First-principles data

With r2SCAN, we obtain for LaAg2Ga2 (I4/mmm) a computed band gap of 0.0 eV.
Calculations on Sr2MnO3 (C2/c) with rigid-ion Morse (force field) (remark: not the ground state) yield a lowest optical phonon at the zone centre (negative if imaginary) of 36.36 cm⁻¹.
Calculations on Rb2HgSnSe4 (I-42m) (at the lattice parameters of K2HgSnSe4) with PBEsol yield a mean distance to the nearest neighbour of 2.780 Å and a mean distance from the Rb site to its 10 nearest neighbours of 3.448 Å.
Calculations on MnS2 (P63mc) with HSE06 yield a largest spin moment on one atom of 3.373 μB. In the lab, MnS2 (pyrite, Pa-3) shows an ordered moment of 5 μB (for Mn).
With r2SCAN+D3(BJ), we obtain for HfZr2PtSe8 (P2/m) a lattice constant a of 6.139 Å, a lattice constant b of 3.764 Å, a lattice constant c of 12.55 Å, a density of 6.804 g/cm³, a mean distance to the nearest neighbour of 2.616 Å and a β of the conventional cell of 91.00 °.
With LDA, we obtain for In2B3N4As (Imm2) (under biaxial strain of +4.5% in the (001) plane, other dimensions fixed) (remark: doubtful: the k-mesh, or the interpolation on it, may be too coarse) a density of states within about 0.2 eV of the Fermi level of 0.242 states/eV per atom.
With r2SCAN, we obtain for LaScOS2 (P4/nmm) a hole mass (harmonic mean over directions) of 0.862 m_e and a median energy of the optical transitions of 5.690 eV.
Calculations on simple cubic BaBiO3 (at 8 GPa) with r2SCAN yield a reflectance at 589 nm of 0.435 %, a refractive index at 589 nm of 0.926, an extinction coefficient at 589 nm of 0.104, a refractive index at 193 nm of 2.313 and an extinction coefficient at 193 nm of 0.782.
With HSE06, we obtain for CoNi2Sn3 (P-3m1) (remark: doubtful: it relaxed to a cell whose proportions differ from the given one's by over 8%) a volume of 16 Å³ per atom.
With PBEsol, we obtain for CsNbI5Cl (P1) a density of 4.797 g/cm³, a mean distance to the nearest neighbour of 2.770 Å, a lattice constant a of 6.881 Å, a lattice constant b of 6.917 Å, a lattice constant c of 6.927 Å and a mean distance from the Cs site to its 11 nearest neighbours of 3.971 Å.
Calculations on W2RuCo2Si4 (P3m1) with PBEsol yield an elastic constant C33 of 369.7 GPa, an elastic constant C44 of 79.60 GPa, a Poisson's ratio (Hill average) of 0.319, a longitudinal speed of sound in a polycrystal of 6.093 km/s, a transverse speed of sound in a polycrystal of 3.141 km/s and an elastic Debye temperature of 431.5 K.
Calculations on Zr2Co2Sn (P4/mbm) with PBEsol yield a density of states within about 0.2 eV of the Fermi level of 0.807 states/eV per atom.
With SCAN, we obtain for TlFeCl6 (R-3) a net magnetic moment of 0.6 μB per atom.
Calculations on Co2Ni2Cu3 (Imm2) (at 4 GPa) with HSE06 yield a net magnetic moment of 0.7 μB per atom.
With PET-OMat-S (machine-learned potential), we obtain for In2Si (Fm-3m) a formation energy of 0.2 eV per atom.
Calculations on Ru7Co (Fm-3m) ((001) biaxial strain, ε = -1.6%) with HSE06 yield a density of states within about 0.2 eV of the Fermi level of 0.773 states/eV per atom, an energy relative to the unstrained cell of 13.22 meV/atom and a mean in-plane stress, positive in tension of -10.51 GPa.